AlN, Mg replacing Al adjacent to a H interstitial, charge +1, spin 1/2, about Cs symmetry, nucleus: N with 3 Al at 1.85 to 1.88 Å and 1 Mg at 1.98 Å, 3.29 Å from the atom with the most spin, mean of 2 alike
functional: DD-PBE0 on HSE06 geometries
isotropic ¹⁴N hyperfine coupling a: 2.44 MHz
axial ¹⁴N hyperfine coupling b (A∥ = a + 2b): 3.24 MHz
quadrupole coupling eQVzz/h of ¹⁴N: 0.52 MHz
net spin on the atom (in its Voronoi cell): 0.061 electrons

β-Si3N4 [P63/m], Mg on Si's site next to Ti on Si's site, charge -1, spin 1/2, about C1 symmetry, nucleus: N with 2 Si at 1.74 Å and 1 Mg at 2.02 Å, with the most spin
functional: r2SCAN on HSE06 geometries
remark: in a test radical the isotropic part was over 25% off the all-electron value
isotropic ¹⁴N hyperfine coupling a: 42.6 MHz
axial ¹⁴N hyperfine coupling b (A∥ = a + 2b): 33.9 MHz

BN [F-43m], B on N's site, charge -1, spin 1/2, about C3v symmetry, nucleus: N with 4 B at 1.54 to 1.59 Å, 2.51 Å from the atom with the most spin, mean of 3 alike
functional: PBEsol on HSE06 geometries
isotropic ¹⁴N hyperfine coupling a: 8.44 MHz
axial ¹⁴N hyperfine coupling b (A∥ = a + 2b): 2.29 MHz
quadrupole coupling eQVzz/h of ¹⁴N: -0.14 MHz
net spin on the atom (in its Voronoi cell): 0.039 electrons